Calculated properties

crystal & space group & system & method & remark & result \\
\hline
ZrN & Fm-3m & in the unit cell of TiN & DFT-PBE & - & DOS within ~0.2 eV of EF 0.263 states/eV per atom; average Fermi velocity 12.05 10⁵ m/s \\
Pd₆FeMn & Fm-3m & biaxial ε∥ = +3%, (001) plane & DFT-PBE & - & DOS within ~0.2 eV of EF 0.764 states/eV per atom; maximum site-projected spin moment 3.787 μB \\
NiCdSe₂ & R3m & biaxial ε∥ = +0.8%, (0001) plane & DFT-PBE & - & DOS within ~0.2 eV of EF 0.749 states/eV per atom; average Fermi velocity 3.159 10⁵ m/s; spin polarization near the Fermi level -26.21 %; maximum site-projected spin moment 0.728 μB; ΔE vs. the undeformed cell 0.451 meV/atom; mean in-plane stress σ∥ (positive = tensile) 0.626 GPa \\
AlPbGeH & P3m1 & uniaxial ε_[0001] = +3%, ε⊥ = 0 & DFT (LDA) & - & DOS within ~0.2 eV of EF 0.136 states/eV per atom; ΔE vs. the undeformed cell 2.916 meV/atom; longitudinal stress in uniaxial tension (+) or compression (−) 1.613 GPa \\
rock salt NbC & - & biaxial ε∥ = -0.8%, (001) plane & DFT-PBE & - & DOS within ~0.2 eV of EF 0.355 states/eV per atom; average Fermi velocity 8.283 10⁵ m/s \\
PdCo3 & Pmmm & - & DFT-PBEsol & - & DOS within ~0.2 eV of EF 1.023 states/eV per atom; average Fermi velocity 2.951 10⁵ m/s; spin polarization near the Fermi level -72.18 %; maximum site-projected spin moment 1.758 μB \\
MoZrN₂ & P-3m1 & - & WC & doubtful & DOS within ~0.2 eV of EF 0.322 states/eV per atom; average Fermi velocity 3.480 10⁵ m/s \\
SiC & Imm2 & - & optB88-vdW & - & DOS within ~0.2 eV of EF 0.197 states/eV per atom \\